Computed values

Formula, System, Method, Remark, Zinc-67 quadrupolar coupling C_Q [MHz]
amorphous InGaZnO₄ quenched at 3 K/ps, "Zn atom (bonded to 4 O; 2.43 Å from the defect) at interstitial H (charge +1; as a hydroxyl; nearest metals Zn at 2.4 Å, In at 2.6 Å, In at 2.7 Å, In at 2.8 Å and In at 2.8 Å)", LAK on r2SCAN geometries, such values missed their lab check; a learned potential made the glass, 28.4